First-principles data

Formula & Symmetry & Method & Density of states within about 0.4 eV of the Fermi level [states/eV per atom] \\
\hline
V3AlC2 & P63/mmc & r²SCAN & 0.480 \\